We ran DFT (r2SCAN) on Sr2MgAg2 (C2/c) and found that its real part ε1 of the complex permittivity for 633 nm light is -12 and its imaginary relative permittivity (2nk) at 633 nm is 8.0.
When K₂UO₂Se₂ (C2/m, monoclinic) is calculated with hybrid DFT (HSE06), the theoretical band gap Eg is 2.2 eV.